Simulation summary

1. HfO2:(Lu,Nb) in the polar Pca2₁ phase, on 12.5% and 12.5% of cation sites respectively, stress-free, one quasi-random Hf24Lu4Nb4O64 cell: LDA average low-frequency dielectric constant at constant strain 22.8, static relative permittivity εr along the long axis a at constant strain 20.6, clamped static relative permittivity along b 25.3, εcc(0) at fixed strain, c being the polar axis 22.4
2. (Al, W)-codoped t-ZrO2 (P42/nmc) with dopants on 12.5% and 6.25% of cation sites, respectively, stress-free, one quasi-random Zr26Al4W2O64 cell: LDA (remark: the same calculation in r2SCAN+rVV10 missed its lab check; the tetragonal cell is distorted, and is tetragonal only on average) average low-frequency dielectric constant at constant strain 31.0, smallest principal component of the clamped static dielectric tensor 20.6, intermediate principal clamped static permittivity ε^S 29.9, largest principal static dielectric constant at fixed strain 42.6
3. RP Sr3Hf2O7, (001) film at -2% biaxial strain, space group C2/c, the ideal Ruddlesden-Popper cell's axes a ≤ b, single domain at 0 K and fixed strain: PBEsol (remark: not checked against measurements) directionally averaged static relative permittivity εr 26.6, static out-of-plane permittivity 17.6, εa(0) 31.0, zero-frequency dielectric constant for E ∥ b 31.0, static relative permittivity along the c axis 17.6
4. rutile TiO2–SiO2 with (110) superlattice ordering, 2 and 1 cation planes in turn, stress-free, space group Cmmm, the ideal rutile cell's axes a ≤ b, single domain at 0 K and fixed strain: PBEsol (remark: the same calculation in r2SCAN+rVV10 missed its lab check; functionals give different space groups; undoped rutile TiO2 comes out much too soft) directionally averaged static relative permittivity εr 530, static k value (out of plane) 36.5, εa(0) 99.8, zero-frequency dielectric constant for E ∥ b 99.8, static relative permittivity along the c axis 1400
5. Ca-alloyed BaTiO3 perovskite with 2 Ca on the Ba sublattice per 8 formula units, one quasi-random cell, stress-free, space group P4mm, pseudocubic axes a ≤ b ≤ c, single domain at 0 K and fixed strain: PBEsol (remark: the same calculation in r2SCAN+rVV10 missed its lab check; the perovskite cell's tilts and polarity may come from its cation order; the cell is polar, so this may be a frozen ferroelectric's response) directionally averaged static relative permittivity εr 319, εa(0) 465, zero-frequency dielectric constant for E ∥ b 465, static relative permittivity along the c axis 26.7
6. polar o-HfO2 with 12.5% of the cations replaced by Ce, (001) film at 0% biaxial strain, one quasi-random Hf28Ce4O64 cell: LDA (remark: not checked against measurements) average low-frequency dielectric constant at constant strain 23.8, static dielectric constant perpendicular to the film plane at constant strain 24.7, average ion-clamped dielectric constant ε∞ 5.52, static relative permittivity εr along the long axis a at constant strain 21.1, clamped static relative permittivity along b 25.6, εcc(0) at fixed strain, c being the polar axis 24.7
7. polar orthorhombic (Pca21) Hf0.5Zr0.5O2 with Ce on 12.5% of the cation sites, (111) film at -2% biaxial strain, one quasi-random Hf14Zr14Ce4O64 cell: r2SCAN (remark: not checked against measurements) average low-frequency dielectric constant at constant strain 25.6, static dielectric constant perpendicular to the film plane at constant strain 27.1, average ion-clamped dielectric constant ε∞ 5.15, static relative permittivity εr along the long axis a at constant strain 21.7, clamped static relative permittivity along b 26.4, εcc(0) at fixed strain, c being the polar axis 28.5
8. tetragonal (P42/nmc) Hf0.5Zr0.5O2 with S on 3.12% of the anion sites, stress-free, one quasi-random Hf16Zr16O62S2 cell: r2SCAN (remark: the same calculation in r2SCAN+rVV10 missed its lab check; the tetragonal cell is distorted, and is tetragonal only on average; the cell is held, and may deform if free; functionals disagree widely) average low-frequency dielectric constant at constant strain 35.0, smallest principal component of the clamped static dielectric tensor 19.6, intermediate principal clamped static permittivity ε^S 41.0, largest principal static dielectric constant at fixed strain 44.4
9. polar orthorhombic (Pca21) ZrO2 with La on 6.25% of the cation sites and compensating vacancies on 1.56% of the O sites, (111) film at -1% biaxial strain, one quasi-random Zr30La2O63 cell: PBEsol (remark: not checked against measurements) average low-frequency dielectric constant at constant strain 26.9, static dielectric constant perpendicular to the film plane at constant strain 27.8, average ion-clamped dielectric constant ε∞ 5.47, static relative permittivity εr along the long axis a at constant strain 23.1, clamped static relative permittivity along b 28.3, εcc(0) at fixed strain, c being the polar axis 29.1
10. (Al, H) co-doped rutile TiO2 (1 Ti-site Al and 1 interstitial H in 8 f.u.), lowest arrangement found, (110) film clamped to the lattice of IrO2, space group P1, the ideal rutile cell's axes a ≤ b, single domain at 0 K and fixed strain: LDA (remark: the same calculation in r2SCAN+rVV10 missed its lab check; the cell is polar, so this may be a frozen ferroelectric's response; undoped rutile TiO2 comes out much too soft) directionally averaged static relative permittivity εr 65.3, static out-of-plane permittivity 74.0, εa(0) 58.2, zero-frequency dielectric constant for E ∥ b 68.7, static relative permittivity along the c axis 68.8
11. Hf0.5Zr0.5O2:(Gd,Ta) in the polar Pca2₁ phase, on 6.25% and 6.25% of cation sites respectively, stress-free, one quasi-random Hf14Zr14Gd2Ta2O64 cell: r2SCAN+rVV10 average low-frequency dielectric constant at constant strain 23.7, static relative permittivity εr along the long axis a at constant strain 20.7, clamped static relative permittivity along b 25.9, εcc(0) at fixed strain, c being the polar axis 24.5
12. perovskite CaZrO3, (001) film at -1% biaxial strain, space group P21/m, pseudocubic axes a ≤ b, single domain at 0 K and fixed strain: LDA (remark: not checked against measurements) directionally averaged static relative permittivity εr 32.9, static out-of-plane permittivity 30.3, εa(0) 23.9, zero-frequency dielectric constant for E ∥ b 44.6, static relative permittivity along the c axis 30.3
13. gallium-doped Hf0.5Zr0.5O2, monoclinic P21/c polymorph, 6.25% cation-site substitution, 1.56% of O sites vacant as compensation, clamped to the polar phase's (001) plane at -3% biaxial strain, in its own lowest orientation, one quasi-random Hf15Zr15Ga2O63 cell: r2SCAN+rVV10 (remark: not checked against measurements) average low-frequency dielectric constant at constant strain 17.6, zero-frequency out-of-plane permittivity, strain-clamped, with the long axis along the film normal and an in-plane twofold axis 15.5, average ion-clamped dielectric constant ε∞ 4.72, smallest principal component of the clamped static dielectric tensor 15.0, intermediate principal clamped static permittivity ε^S 18.2, largest principal static dielectric constant at fixed strain 19.5
14. Sr-substituted polar orthorhombic Hf0.5Zr0.5O2 with Sr on 6.25% of cation sites and 3.12% of the O sites vacant to compensate it, (001) film at 0% biaxial strain, one quasi-random Hf15Zr15Sr2O62 cell: LDA (remark: not checked against measurements) average low-frequency dielectric constant at constant strain 23.0, static dielectric constant perpendicular to the film plane at constant strain 25.0, average ion-clamped dielectric constant ε∞ 5.20, static relative permittivity εr along the long axis a at constant strain 20.5, clamped static relative permittivity along b 23.6, εcc(0) at fixed strain, c being the polar axis 25.0
15. Ca-alloyed SrZrO3 perovskite with 4 Ca on the Sr sublattice per 8 formula units, one quasi-random cell, stress-free, space group Pm, pseudocubic axes a ≤ b ≤ c, single domain at 0 K and fixed strain: LDA (remark: the same calculation in r2SCAN+rVV10 missed its lab check; the perovskite cell's tilts and polarity may come from its cation order; the cell is polar, so this may be a frozen ferroelectric's response) directionally averaged static relative permittivity εr 35.3, εa(0) 44.6, zero-frequency dielectric constant for E ∥ b 33.1, static relative permittivity along the c axis 28.1
16. tetragonal (P42/nmc) ZrO2 with Sr on 3.12% of the cation sites and compensating vacancies on 1.56% of the O sites, clamped to the polar phase's (001) plane at -3% biaxial strain, in its own lowest orientation, one quasi-random Zr31SrO63 cell: r2SCAN (remark: the same calculation in r2SCAN+rVV10 missed its lab check) average low-frequency dielectric constant at constant strain 45.7, out-of-plane static permittivity at constant strain, with the four-fold axis perpendicular to the film 20.1, smallest principal component of the clamped static dielectric tensor 20.0, intermediate principal clamped static permittivity ε^S 51.8, largest principal static dielectric constant at fixed strain 65.5
17. polar o-HfO2 (Pca2_1) with a cation sublattice that is 12.5% Ta and 3.12% vacant, the vacancies compensating the Ta, stress-free, one quasi-random Hf27Ta4O64 cell: LDA average low-frequency dielectric constant at constant strain 22.6, static relative permittivity εr along the long axis a at constant strain 20.1, clamped static relative permittivity along b 25.2, εcc(0) at fixed strain, c being the polar axis 22.6
18. t-phase Hf0.5Zr0.5O2 (P42/nmc) with 6.25% Y (cation-site basis) and 1.56% compensating O vacancies (O-site basis), clamped to the polar phase's (001) plane at -2% biaxial strain, in its own lowest orientation, one quasi-random Hf15Zr15Y2O63 cell: r2SCAN+rVV10 (remark: this method missed its lab check) average low-frequency dielectric constant at constant strain 36.1, static εzz at fixed strain, z along the film normal and the fourfold axis normal to z 44.6, smallest principal component of the clamped static dielectric tensor 20.7, intermediate principal clamped static permittivity ε^S 41.5, largest principal static dielectric constant at fixed strain 46.0
19. gadolinium-doped HfO2, monoclinic P21/c polymorph, 6.25% cation-site substitution, 1.56% of O sites vacant as compensation, clamped to the polar phase's (111) plane at +1% biaxial strain, in its own lowest orientation, one quasi-random Hf30Gd2O63 cell: r2SCAN (remark: not checked against measurements; the monoclinic phase is strongly distorted) average low-frequency dielectric constant at constant strain 27.5, static relative permittivity perpendicular to the film, strain fixed, long axis ~55° and twofold axis ~55° from the normal, normal in its acute angle 22.3, average ion-clamped dielectric constant ε∞ 4.47, smallest principal component of the clamped static dielectric tensor 17.0, intermediate principal clamped static permittivity ε^S 24.1, largest principal static dielectric constant at fixed strain 41.4
20. t-phase Hf0.5Zr0.5O2 (P42/nmc) with 12.5% Er (cation-site basis) and 3.12% compensating O vacancies (O-site basis), stress-free, one quasi-random Hf14Zr14Er4O62 cell: r2SCAN (remark: the same calculation in r2SCAN+rVV10 missed its lab check) average low-frequency dielectric constant at constant strain 32.6, smallest principal component of the clamped static dielectric tensor 25.5, intermediate principal clamped static permittivity ε^S 35.7, largest principal static dielectric constant at fixed strain 36.7
21. t-HfO2 (P42/nmc) with 9.38% N on the anion sites and 4.69% compensating O vacancies (per O site), stress-free, Hf32O55N6 cell: r2SCAN (remark: the same calculation in r2SCAN+rVV10 missed its lab check; the tetragonal cell is distorted, and is tetragonal only on average; the cell is held, and may deform if free; functionals disagree widely; the atoms moved further after the cell was relaxed, which leaves some stress) average low-frequency dielectric constant at constant strain 34.7, smallest principal component of the clamped static dielectric tensor 21.9, intermediate principal clamped static permittivity ε^S 31.3, largest principal static dielectric constant at fixed strain 50.9
22. Ge-substituted Hf0.5Zr0.5O2 with the tetragonal P42/nmc structure and an Ge cation fraction of 3.12%, stress-free, one quasi-random Zr16Hf15GeO64 cell: PBEsol (remark: the same calculation in r2SCAN+rVV10 missed its lab check; functionals disagree widely) average low-frequency dielectric constant at constant strain 51.3, smallest principal component of the clamped static dielectric tensor 20.1, intermediate principal clamped static permittivity ε^S 66.4, largest principal static dielectric constant at fixed strain 67.6
23. t-phase Hf0.5Zr0.5O2 (P42/nmc) with 6.25% Sc (cation-site basis) and 1.56% compensating O vacancies (O-site basis), clamped to the polar phase's (001) plane at 0% biaxial strain, in its own lowest orientation, one quasi-random Hf15Zr15Sc2O63 cell: PBEsol (remark: the same calculation in r2SCAN+rVV10 missed its lab check; linear only in small fields; functionals disagree widely) average low-frequency dielectric constant at constant strain 64.5, static εzz at fixed strain, z along the film normal and the fourfold axis normal to z 85.8, smallest principal component of the clamped static dielectric tensor 19.9, intermediate principal clamped static permittivity ε^S 84.7, largest principal static dielectric constant at fixed strain 88.8
24. t-ZrO2 (space group P42/nmc) with 12.5% V on the cation sublattice and 3.12% compensating cation vacancies per cation site, stress-free, one quasi-random Zr27V4O64 cell: PBEsol (remark: the same calculation in r2SCAN+rVV10 missed its lab check; the tetragonal cell is distorted, and is tetragonal only on average) average low-frequency dielectric constant at constant strain 32.1, smallest principal component of the clamped static dielectric tensor 22.4, intermediate principal clamped static permittivity ε^S 34.1, largest principal static dielectric constant at fixed strain 39.7
25. (Sc, Nb)-codoped t-ZrO2 (P42/nmc) with dopants on 12.5% and 12.5% of cation sites, respectively, stress-free, one quasi-random Zr24Sc4Nb4O64 cell: PBEsol (remark: the same calculation in r2SCAN+rVV10 missed its lab check) average low-frequency dielectric constant at constant strain 50.5, smallest principal component of the clamped static dielectric tensor 21.4, intermediate principal clamped static permittivity ε^S 58.3, largest principal static dielectric constant at fixed strain 71.7
26. tetragonal (P42/nmc) ZrO2 with Er on 6.25% of the cation sites and compensating vacancies on 1.56% of the O sites, clamped to the polar phase's (111) plane at 0% biaxial strain, in its own lowest orientation, one quasi-random Zr30Er2O63 cell: PBEsol (remark: the same calculation in r2SCAN+rVV10 missed its lab check) average low-frequency dielectric constant at constant strain 43.0, static ε^S33 in the film frame, fourfold axis at ~55° to the film normal 41.3, smallest principal component of the clamped static dielectric tensor 22.0, intermediate principal clamped static permittivity ε^S 53.2, largest principal static dielectric constant at fixed strain 54.0
27. anatase TiO2, (101) film at +3% biaxial strain, space group C2/m, the ideal anatase cell's axes, single domain at 0 K and fixed strain: r2SCAN+rVV10 with PBEsol's Born charges and ε∞ (remark: this method missed its lab check) directionally averaged static relative permittivity εr 70.8, static out-of-plane permittivity 44.2, εa(0) 48.9, zero-frequency dielectric constant for E ∥ b 135, static relative permittivity along the c axis 28.3
28. monoclinic HfO2 (P21/c), clamped to the polar phase's (001) plane at +3% biaxial strain, in its own lowest orientation: r2SCAN+rVV10 (remark: not checked against measurements) average low-frequency dielectric constant at constant strain 17.7, clamped static ε⊥ with the long axis and the twofold axis in-plane 19.7, average ion-clamped dielectric constant ε∞ 4.56, smallest principal component of the clamped static dielectric tensor 15.0, intermediate principal clamped static permittivity ε^S 18.3, largest principal static dielectric constant at fixed strain 19.8
29. RP Sr2HfO4, (001) film at +2% biaxial strain, space group P42/ncm, the ideal Ruddlesden-Popper cell's axes a ≤ b, single domain at 0 K and fixed strain: LDA (remark: not checked against measurements) directionally averaged static relative permittivity εr 20.8, static out-of-plane permittivity 12.9, εa(0) 24.8, zero-frequency dielectric constant for E ∥ b 24.8, static relative permittivity along the c axis 12.9
30. (Gd, Nb)-codoped t-ZrO2 (P42/nmc) with dopants on 3.12% and 3.12% of cation sites, respectively, stress-free, one quasi-random Zr30GdNbO64 cell: r2SCAN+rVV10 (remark: this method missed its lab check) average low-frequency dielectric constant at constant strain 48.4, smallest principal component of the clamped static dielectric tensor 18.9, intermediate principal clamped static permittivity ε^S 60.8, largest principal static dielectric constant at fixed strain 65.6
31. tetragonal (P42/nmc) Hf0.5Zr0.5O2 with Sr on 3.12% of the cation sites and compensating vacancies on 1.56% of the O sites, clamped to the polar phase's (111) plane at +1% biaxial strain, in its own lowest orientation, one quasi-random Zr16Hf15SrO63 cell: r2SCAN+rVV10 (remark: this method missed its lab check; the tetragonal cell is distorted, and is tetragonal only on average) average low-frequency dielectric constant at constant strain 45.7, static ε^S33 in the film frame, fourfold axis at ~55° to the film normal 38.0, smallest principal component of the clamped static dielectric tensor 20.5, intermediate principal clamped static permittivity ε^S 47.7, largest principal static dielectric constant at fixed strain 69.0
32. monoclinic ZrO2 (P21/c) alloyed with Ti at 6.25% of the metal sites, clamped to the polar phase's (001) plane at -3% biaxial strain, in its own lowest orientation, one quasi-random Zr30Ti2O64 cell: r2SCAN+rVV10 (remark: not checked against measurements) average low-frequency dielectric constant at constant strain 19.7, zero-frequency out-of-plane permittivity, strain-clamped, with the long axis along the film normal and an in-plane twofold axis 16.5, average ion-clamped dielectric constant ε∞ 5.04, smallest principal component of the clamped static dielectric tensor 16.2, intermediate principal clamped static permittivity ε^S 20.9, largest principal static dielectric constant at fixed strain 22.1